| compound | space group | method | result |
|---|---|---|---|
| Np$_3$Si$_2$ | P4/mbm, No. 127 | r²SCAN | average Bader volume per Np atom 24.6 Å^3; average Bader volume per Si atom 23.1 Å^3 |
| SrAg$_8$Zn$_4$ | I4/mmm, No. 139 | r²SCAN | average Bader volume per Sr atom 18.2 Å^3; average Bader volume per Ag atom 19.5 Å^3; average Bader volume per Zn atom 14.4 Å^3 |
| Li3(NH3)12AsSe4 | I-43m | r2SCAN+rVV10 | average Bader volume per Li atom 3.4 Å^3; average Bader volume per As atom 17.1 Å^3; average Bader volume per N atom 18.3 Å^3; average Bader volume per H atom 4.0 Å^3; average Bader volume per Se atom 36.8 Å^3 |
| Ba$_2$Ir$_4$Si$_5$ | Cmcm, No. 63 | r²SCAN | average Bader volume per Ba atom 23.5 Å^3; average Bader volume per Ir atom 23.5 Å^3; average Bader volume per Si atom 13.6 Å^3 |
| PuHgInSb | Pmmm | r2SCAN+rVV10 | average Bader volume per Pu atom 22.0 Å^3; average Bader volume per Hg atom 25.6 Å^3; average Bader volume per In atom 23.0 Å^3; average Bader volume per Sb atom 28.7 Å^3 |
| C$_5$H$_{11}$NO | P2$_1$/c, No. 14 | r2SCAN+rVV10 | average Bader volume per C atom 8.0 Å^3; average Bader volume per H atom 6.2 Å^3; average Bader volume per O atom 16.2 Å^3; average Bader volume per N atom 17.1 Å^3 |
| Fe$_2$Pd$_3$Pt | Cmmm, No. 65 | r²SCAN | average Bader volume per Fe atom 10.8 Å^3; average Bader volume per Pd atom 15.4 Å^3; average Bader volume per Pt atom 17.6 Å^3 |
| Y$_3$Pt$_3$Zn | Cmcm, No. 63 | r²SCAN | average Bader volume per Y atom 15.5 Å^3; average Bader volume per Pt atom 28.6 Å^3; average Bader volume per Zn atom 16.1 Å^3 |
| Zr$_4$InGeN$_2$ | P$\bar{6}$m2, No. 187 | r²SCAN | average Bader volume per Zr atom 14.3 Å^3; average Bader volume per In atom 27.5 Å^3; average Bader volume per Ge atom 23.5 Å^3; average Bader volume per N atom 12.6 Å^3 |
| C$_5$H$_9$NO$_2$ | P2$_1$2$_1$2$_1$, No. 19 | r2SCAN+rVV10 | average Bader volume per C atom 7.5 Å^3; average Bader volume per H atom 5.6 Å^3; average Bader volume per O atom 15.6 Å^3; average Bader volume per N atom 17.6 Å^3 |
| Am$_2$(CN$_2$)$_3$ | C2/m, No. 12 | r²SCAN | average Bader volume per Am atom 18.6 Å^3; average Bader volume per C atom 6.2 Å^3; average Bader volume per N atom 16.0 Å^3 |
| Pt$_6$GaSn | I$\bar{4}$2m, No. 121 | r²SCAN | average Bader volume per Pt atom 16.9 Å^3; average Bader volume per Ga atom 10.8 Å^3; average Bader volume per Sn atom 12.9 Å^3 |
| Mg$_{17}$RhZn$_{11}$ | Cm, No. 8 | r²SCAN | average Bader volume per Mg atom 7.6 Å^3; average Bader volume per Rh atom 42.8 Å^3; average Bader volume per Zn atom 31.7 Å^3 |
| Rh$_6$IrCu | P4/mmm, No. 123 | r²SCAN | average Bader volume per Rh atom 13.8 Å^3; average Bader volume per Ir atom 14.9 Å^3; average Bader volume per Cu atom 10.6 Å^3 |
| CrRh$_6$Ir$_2$ | C2/m, No. 12 | r²SCAN | average Bader volume per Cr atom 9.2 Å^3; average Bader volume per Rh atom 13.8 Å^3; average Bader volume per Ir atom 15.7 Å^3 |
| Ni4Ir3Zn | C2/m | r²SCAN | average Bader volume per Ni atom 10.6 Å^3; average Bader volume per Ir atom 15.8 Å^3; average Bader volume per Zn atom 9.9 Å^3 |
| CuScSnSe$_3$ | P2$_1$/m, No. 11 | r²SCAN | average Bader volume per Cu atom 13.7 Å^3; average Bader volume per Sc atom 10.9 Å^3; average Bader volume per Sn atom 24.1 Å^3; average Bader volume per Se atom 29.0 Å^3 |
| SrAlSi | P$\bar{6}$m2, No. 187 | r²SCAN | average Bader volume per Sr atom 20.4 Å^3; average Bader volume per Al atom 15.5 Å^3; average Bader volume per Si atom 38.9 Å^3 |
| MnGaAlO$_4$ | Cmcm, No. 63 | r2SCAN+U | average Bader volume per Mn atom 9.8 Å^3; average Bader volume per Ga atom 8.8 Å^3; average Bader volume per Al atom 3.6 Å^3; average Bader volume per O atom 14.1 Å^3 |
| Ca$_3$AgBi$_2$ | Pnma, No. 62 | r2SCAN+rVV10 | average Bader volume per Ca atom 16.5 Å^3; average Bader volume per Ag atom 31.1 Å^3; average Bader volume per Bi atom 49.7 Å^3 |
| 2H-AgGaO$_2$ | - | r²SCAN | average Bader volume per Ag atom 17.8 Å^3; average Bader volume per Ga atom 7.0 Å^3; average Bader volume per O atom 11.5 Å^3 |
| ordered Rb$_{0.5}$Na$_{0.5}$AlSi | P4mm, No. 99 | r²SCAN | average Bader volume per Rb atom 31.9 Å^3; average Bader volume per Na atom 11.9 Å^3; average Bader volume per Al atom 8.9 Å^3; average Bader volume per Si atom 44.6 Å^3 |
| C$_{10}$H$_{12}$Br$_4$Cl$_2$CuN$_2$O | P$\bar{1}$, No. 2 | r2SCAN+rVV10 | average Bader volume per Cl atom 29.1 Å^3 |
| Ba$_2$HgThS$_5$ | Cmc2$_1$, No. 36 | r2SCAN+rVV10 | average Bader volume per Ba atom 26.3 Å^3; average Bader volume per Hg atom 23.9 Å^3; average Bader volume per Th atom 20.9 Å^3; average Bader volume per S atom 29.6 Å^3 |